Computed values

We ran rev-vdW-DF2 on coplanar P_Se–V_Se defect pair in 2D 2H-WSe₂ (free-standing monolayer) (remark: not checked against measurements) and found that its binding energy (positive if they attract) (between neutral defects) is 0.13 eV.

When substitutional Si on the Ca sublattice paired with a single Ca vacancy in calcium disilicide (#166) is calculated with DFT (r2SCAN) (remark: not checked against measurements), the binding energy (positive if they attract) (Ca vacancy and Si on Ca's site) is 0.18 eV.

When V_Co-V_Si divacancy in cobalt disilicide (#225) is calculated with RPBE (remark: not checked against measurements), the binding energy (positive if they attract) (Si vacancy and Co vacancy) is 0.13 eV.

We ran rev-vdW-DF2 on V_Mo–V_Te divacancy in free-standing monolayer 2H-MoTe₂ (remark: not checked against measurements) and found that its binding energy (positive if they attract) (between neutral defects) is 1.92 eV.

We ran hybrid DFT (HSE06) on free-standing monolayer 2H-MoS₂ with V replacing Mo beside a missing S atom (remark: not checked against measurements) and found that its binding energy (positive if they attract) (between neutral defects) is 0.43 eV.

We ran hybrid DFT (HSE06) on an in-plane Se divacancy in free-standing puckered monolayer GeSe (remark: the same atoms are lower as another defect; not checked against measurements) and found that its binding energy (positive if they attract) (between neutral defects) is 0.69 eV.

We ran DFT (r2SCAN) on Al-Hf divacancy in Al3Hf (I4/mmm) (D022 structure) (remark: not checked against measurements) and found that its binding energy (positive if they attract) (Al vacancy and Hf vacancy) is 0.40 eV.

When Al on Mo's site paired with one Mo vacancy in Al5Mo (R-3c) is calculated with DFT (PBEsol) (remark: not checked against measurements), the binding energy (positive if they attract) (Mo vacancy and Al on Mo's site) is 0.09 eV.

We ran DFT (r2SCAN) on substitutional Lu on the Al sublattice paired with a single Al vacancy in LuAl₃ (#221) (remark: not checked against measurements) and found that its binding energy (positive if they attract) (Al vacancy and Lu on Al's site) is 0.26 eV.

We ran rev-vdW-DF2 on a vacancy of S beside a vacancy of S across the layer in free-standing monolayer 1T-HfS2 (remark: depends on the cell's size; not checked against measurements) and found that its binding energy (positive if they attract) (between neutral defects) is -0.56 eV.

When V_Mo–V_Se divacancy in free-standing monolayer 2H-MoSe₂ is calculated with rev-vdW-DF2 (remark: not checked against measurements), the binding energy (positive if they attract) (between neutral defects) is 1.93 eV.

When substitutional Hf on the Si sublattice paired with a single Si vacancy in dihafnium silicide (#140) is calculated with DFT (PBEsol) (remark: not checked against measurements), the binding energy (positive if they attract) (Si vacancy and Hf on Si's site) is 0.79 eV.

When V_Ru-V_Al divacancy in ruthenium monoaluminide (#221) is calculated with DFT (r2SCAN) (remark: not checked against measurements; its lowest form is 2 × Ru vacancy plus Ru on Al's site; uses lower magnetic states in which it wasn't relaxed), the binding energy (positive if they attract) (2 × Ru vacancy and Ru on Al's site) is 0.34 eV.

When substitutional Ti on the Al sublattice paired with a single Al vacancy in titanium trialuminide (#139) (D022 structure) is calculated with DFT (PBEsol) (remark: not checked against measurements; its lowest form is Ti vacancy plus 2 × Ti on Al's site), the binding energy (positive if they attract) (Ti vacancy and 2 × Ti on Al's site) is 0.81 eV.

We ran DFT (r2SCAN) on V_Cu-V_Al divacancy in AlCu₃ (#59) (with the a axis shorter than b) (remark: not checked against measurements; its lowest form is 2 × Cu vacancy plus Cu on Al's site) and found that its binding energy (positive if they attract) (2 × Cu vacancy and Cu on Al's site) is 0.05 eV.

When substitutional Si on the Ni sublattice paired with a single Ni vacancy in nickel monosilicide (#62) is calculated with DFT (PBEsol) (remark: not checked against measurements), the binding energy (positive if they attract) (Ni vacancy and Si on Ni's site) is 0.26 eV.